Zr3CuH4 in P4/mmm, No. 123 / r²SCAN / ρ 6.30 g cm⁻³ / D(EF) 0.344 per eV per atom
AsTeI in P3m1, No. 156 / r2SCAN+rVV10 / ρ 5.72 g cm⁻³ / energy above the lowest-energy combination of other phases -31 meV per atom / E_coh 2.46 eV per atom
MnCoSb in Pnma / r²SCAN / ρ 7.89 g cm⁻³ / energy above the lowest-energy combination of other phases 137 meV per atom / E_coh 3.55 eV per atom / D(EF) 0.16 per eV per atom
MgFeF6 in C2, No. 5 / r2SCAN+U / ρ 3.56 g cm⁻³ / energy above the lowest-energy combination of other phases 39 meV per atom
NaPd3B in P6/mmm, No. 191 / r²SCAN / ρ 7.96 g cm⁻³ / energy above the lowest-energy combination of other phases -87 meV per atom / E_coh 4.25 eV per atom / D(EF) 0.171 per eV per atom
Mn3Ge in Pm-3n, No. 223 / r²SCAN / ρ 7.04 g cm⁻³ / energy above the lowest-energy combination of other phases 75 meV per atom / E_coh 3.47 eV per atom / D(EF) 0.57 per eV per atom
Mn2Rh4AlSi in I41/amd / r²SCAN / ρ 8.98 g cm⁻³ / energy above the lowest-energy combination of other phases -29 meV per atom / E_coh 5.39 eV per atom / D(EF) 0.14 per eV per atom
RbMnFeF6 in Imma / PBE / ρ 3.47 g cm⁻³ / energy above the lowest-energy combination of other phases -29 meV per atom / E_coh 4.28 eV per atom / D(EF) 0.43 per eV per atom
MgFe2Mo2O8Cl2 in C2/m / r2SCAN+U / ρ 3.48 g cm⁻³ / energy above the lowest-energy combination of other phases 15 meV per atom
MnAlCl5 in C2/c, No. 15 / r2SCAN+U / ρ 2.26 g cm⁻³ / energy above the lowest-energy combination of other phases 20 meV per atom
KMgAlH6 in I4/mmm / r²SCAN / ρ 1.52 g cm⁻³ / E_coh 2.45 eV per atom
copper iron disulfide in P-42m, No. 111 / r²SCAN / ρ 4.00 g cm⁻³ / energy above the lowest-energy combination of other phases 34 meV per atom / E_coh 4.12 eV per atom; vs measured: CuFeS2 (chalcopyrite, I-42d): density 4.088 g/cm³ (at STP)
NaLi4NbO5 in P-1, No. 2 / r²SCAN / ρ 3.32 g cm⁻³ / energy above the lowest-energy combination of other phases 14 meV per atom / E_coh 4.95 eV per atom
Li3BaCuSe3 in Cmme / r2SCAN+rVV10 / ρ 4.71 g cm⁻³ / energy above the lowest-energy combination of other phases 31 meV per atom / E_coh 3.82 eV per atom
Cs2NiO2(O2) in C2/m, No. 12 / r2SCAN+U / ρ 3.13 g cm⁻³ / energy above the lowest-energy combination of other phases 73 meV per atom
CuSCN in P63mc / r²SCAN / ρ 2.98 g cm⁻³ / energy above the lowest-energy combination of other phases 282 meV per atom / E_coh 4.68 eV per atom; vs measured: CuSCN (phase not stated): density 2843 kg/m³ (298 K)
LiTaIr2 in Fm-3m, No. 225 / r²SCAN / ρ 16.62 g cm⁻³ / energy above the lowest-energy combination of other phases -134 meV per atom / E_coh 6.62 eV per atom / D(EF) 0.05 per eV per atom
Cs2PtIrO4 in Amm2, No. 38 / r²SCAN / ρ 5.98 g cm⁻³ / E_coh 4.27 eV per atom
NaCu3ZrS4 in P-43m / r2SCAN+rVV10 / ρ 3.85 g cm⁻³ / energy above the lowest-energy combination of other phases 138 meV per atom / E_coh 4.42 eV per atom
Fe2O(PO4) in I4_1md, No. 109 / r²SCAN / ρ 4.14 g cm⁻³ / E_coh 5.37 eV per atom; vs measured: Fe2O(PO4) (Pnma): density 4.18 g/cm³ (single crystal, direct density measurement)
URuB4 in Pbam, No. 55 / r²SCAN / ρ 10.37 g cm⁻³ / energy above the lowest-energy combination of other phases -48 meV per atom / E_coh 6.66 eV per atom / D(EF) 0.59 per eV per atom
Y4P3 in I4/mmm / r2SCAN+rVV10 / ρ 4.25 g cm⁻³ / energy above the lowest-energy combination of other phases 44 meV per atom / E_coh 5.58 eV per atom / D(EF) 0.35 per eV per atom
monoclinic Li2MnO3 / r²SCAN / ρ 3.95 g cm⁻³ / E_coh 4.74 eV per atom; vs measured: density 3.868 g/cm³ (monoclinic C/2m, powder, pycnometry)
CaF2·5H2O in P1, No. 1 / r2SCAN+D3 / ρ 1.78 g cm⁻³ / energy above the lowest-energy combination of other phases 34 meV per atom
LiPbBO3 in P3, No. 143 / r²SCAN / ρ 5.12 g cm⁻³ / energy above the lowest-energy combination of other phases 44 meV per atom / E_coh 5.26 eV per atom
Mg4Mo3O13 in I-42m, No. 121 / PBE / ρ 3.02 g cm⁻³ / energy above the lowest-energy combination of other phases 93 meV per atom / E_coh 5.55 eV per atom
BaAgIn in P-6m2, No. 187 / r²SCAN / ρ 6.20 g cm⁻³ / energy above the lowest-energy combination of other phases 63 meV per atom / E_coh 2.85 eV per atom / D(EF) 0.67 per eV per atom
trivanadium pentoxide in P2_1/c, No. 14 / r2SCAN+U / ρ 4.31 g cm⁻³; vs measured: V3O5 (low-temperature phase, P2/c): density 4.72 g/cm³ (298 K, calculated from X-ray cell)
zinc-blende HgSe in F-43m / r²SCAN / ρ 7.86 g cm⁻³ / energy above the lowest-energy combination of other phases 5 meV per atom / E_coh 1.75 eV per atom / D(EF) 0.01 per eV per atom; vs measured: density 8.25 g/cm³ (sphalerite), cohesive energy 344 kJ/mol (heats of formation)
A15 Ta3Au / r²SCAN / ρ 17.37 g cm⁻³ / E_coh 6.88 eV per atom / D(EF) 1.47 per eV per atom
CaCdSb2 in P2_1/m, No. 11 / r2SCAN+rVV10 / ρ 6.04 g cm⁻³ / energy above the lowest-energy combination of other phases 19 meV per atom / E_coh 2.91 eV per atom / D(EF) 0.10 per eV per atom
Pt2HfGa in P6_3/mmc, No. 194 / r²SCAN / ρ 15.59 g cm⁻³ / energy above the lowest-energy combination of other phases -52 meV per atom / E_coh 6.22 eV per atom / D(EF) 0.41 per eV per atom